{"compound": "electron-impact cracking of AlF(NH2) gas to AlF⁺ + NH2 + 2e⁻", "method": "ωB97M-V//ωB97X-D3(BJ)", "remark": "not checked against measurements", "minimum energy thermochemically required for the reaction at 0 K [eV]": 11.91}
{"compound": "the gas-phase dissociative ionization e⁻ + BHCl → BH + Cl⁺ + 2 e⁻", "method": "r2SCAN-D4//ωB97X-D3(BJ)", "remark": "not checked against measurements", "minimum energy thermochemically required for the reaction at 0 K [eV]": 18.00}
{"compound": "gas-phase dissociative electron attachment e⁻ + SiH(NEt2) → SiH + NEt2⁻", "method": "ωB97M-V//ωB97X-D3(BJ)", "remark": "not checked against measurements", "minimum energy thermochemically required for the reaction at 0 K [eV]": 3.39}
{"compound": "reaction PF5(g) + e⁻ → PF4⁻(g) + F(g)", "method": "B2GP-PLYP-D3(BJ)//ωB97X-D3(BJ)", "remark": "not checked against measurements", "minimum energy thermochemically required for the reaction at 0 K [eV]": 2.53}
{"compound": "gas-phase ion-pair formation e⁻ + RuCpH(CO) → RuCp(CO)⁺ + H⁻ + e⁻", "method": "ωB97M-V//ωB97X-D3(BJ)", "remark": "not checked against measurements", "minimum energy thermochemically required for the reaction at 0 K [eV]": 8.61}
{"compound": "electron-induced ion-pair dissociation of gaseous C3F6 into CF3⁺ and C2F3⁻", "system": "parent molecule: hexafluoropropene", "method": "B2GP-PLYP-D3(BJ)//ωB97X-D3(BJ)", "remark": "not checked against measurements", "minimum energy thermochemically required for the reaction at 0 K [eV]": 11.37}
{"compound": "the gas-phase ion-pair formation e⁻ + Ti(GeH3)Cl3 → TiCl3⁻ + GeH3⁺ + e⁻", "method": "B2GP-PLYP-D3(BJ)//ωB97X-D3(BJ)", "remark": "not checked against measurements", "minimum energy thermochemically required for the reaction at 0 K [eV]": 7.78}
{"compound": "the gas-phase dissociative ionization e⁻ + GaMe2(dmp) → GaMe(dmp) + CH3⁺ + 2 e⁻", "system": "dmp: 3-dimethylaminopropyl", "method": "ωB97M-V//ωB97X-D3(BJ)", "remark": "not checked against measurements", "minimum energy thermochemically required for the reaction at 0 K [eV]": 13.08}
{"compound": "CF3CO⁻ formation through loss of neutral CF3 in DEA to gaseous (CF3)2CO", "system": "parent molecule: hexafluoroacetone", "method": "CCSD(T)//ωB97X-D3(BJ)", "remark": "not checked against measurements", "minimum energy thermochemically required for the reaction at 0 K [eV]": 1.96}
{"compound": "electron-induced breakup of a free P(SH) molecule into atomic phosphorus, the SH⁺ cation and 2 outgoing electrons", "method": "PBE0-D3(BJ)//ωB97X-D3(BJ)", "remark": "not checked against measurements; a ground state's spin is unsure", "minimum energy thermochemically required for the reaction at 0 K [eV]": 13.22}
{"compound": "the gas-phase dissociative ionization e⁻ + PF3 → PF2⁺ + F + 2 e⁻", "method": "B2GP-PLYP-D3(BJ)//ωB97X-D3(BJ)", "remark": "not checked against measurements", "minimum energy thermochemically required for the reaction at 0 K [eV]": 14.40}
{"compound": "gas-phase dissociative ionization e⁻ + SiMe3(iBu) → SiMe2(iBu)⁺ + CH3 + 2 e⁻", "method": "B2GP-PLYP-D3(BJ)//ωB97X-D3(BJ)", "remark": "not checked against measurements", "minimum energy thermochemically required for the reaction at 0 K [eV]": 9.74}
{"compound": "the gas-phase ion-pair formation e⁻ + Re(NH2) → Re⁺ + NH2⁻ + e⁻", "method": "PBE0-D3(BJ)//ωB97X-D3(BJ)", "remark": "not checked against measurements", "minimum energy thermochemically required for the reaction at 0 K [eV]": 9.71}
{"compound": "electron-impact cracking of SiFCl2I gas to SiFCl2⁺ + I + 2e⁻", "method": "CCSD(T)//ωB97X-D3(BJ)", "remark": "not checked against measurements", "minimum energy thermochemically required for the reaction at 0 K [eV]": 11.29}
{"compound": "gas-phase dissociative ionization e⁻ + FeCp → Fe⁺ + Cp + 2 e⁻", "method": "CCSD(T)//ωB97X-D3(BJ)", "remark": "not checked against measurements; a ground state's spin is unsure", "minimum energy thermochemically required for the reaction at 0 K [eV]": 10.59}
{"compound": "dissociation of an isolated TiCl4(PH3) molecule into TiCl3(PH3) and Cl⁻ upon capture of a free electron", "method": "PBE0-D3(BJ)//ωB97X-D3(BJ)", "remark": "not checked against measurements", "minimum energy thermochemically required for the reaction at 0 K [eV]": -0.25}
{"compound": "gas-phase dissociative electron attachment e⁻ + Ru(Me-amd)(CO)2 → Ru(Me-amd)(CO)⁻ + CO", "system": "Me-amd: N,N'-dimethylacetamidinato", "method": "ωB97M-V//ωB97X-D3(BJ)", "remark": "not checked against measurements", "minimum energy thermochemically required for the reaction at 0 K [eV]": 1.21}
{"compound": "the gas-phase dissociative electron attachment e⁻ + GaMe2(SiCl3) → GaMe2 + SiCl3⁻", "method": "ωB97M-V//ωB97X-D3(BJ)", "remark": "not checked against measurements", "minimum energy thermochemically required for the reaction at 0 K [eV]": 0.12}
{"compound": "gas-phase dissociative ionization e⁻ + TiCl(OMe)3 → TiCl(OMe)2 + OCH3⁺ (rearranged) + 2 e⁻", "method": "ωB97M-V//ωB97X-D3(BJ)", "remark": "not checked against measurements", "minimum energy thermochemically required for the reaction at 0 K [eV]": 10.98}
{"compound": "reaction Ru(CO)2(PH3)(g) + e⁻ → Ru(CO)2(g) + PH3⁺(g) + 2e⁻", "method": "ωB97M-V//ωB97X-D3(BJ)", "remark": "not checked against measurements", "minimum energy thermochemically required for the reaction at 0 K [eV]": 11.19}
{"compound": "gas-phase dissociative ionization e⁻ + GaMe(OH) → GaMe⁺ + OH + 2 e⁻", "method": "CCSD(T)//ωB97X-D3(BJ)", "remark": "not checked against measurements", "minimum energy thermochemically required for the reaction at 0 K [eV]": 10.79}
{"compound": "gas-phase dissociative ionization e⁻ + GeMe2(vinyl) → GeMe(vinyl)⁺ + CH3 + 2 e⁻", "method": "r2SCAN-D4//ωB97X-D3(BJ)", "remark": "not checked against measurements", "minimum energy thermochemically required for the reaction at 0 K [eV]": 9.71}
{"compound": "the gas-phase ion-pair formation e⁻ + TeMe(NCO) → Te(NCO)⁻ + CH3⁺ + e⁻", "method": "r2SCAN-D4//ωB97X-D3(BJ)", "remark": "not checked against measurements", "minimum energy thermochemically required for the reaction at 0 K [eV]": 9.87}
{"compound": "gas-phase dissociative ionization e⁻ + GaMe2(OH2) → GaMe(OH2) + CH3⁺ + 2 e⁻", "method": "B2GP-PLYP-D3(BJ)//ωB97X-D3(BJ)", "remark": "not checked against measurements", "minimum energy thermochemically required for the reaction at 0 K [eV]": 11.24}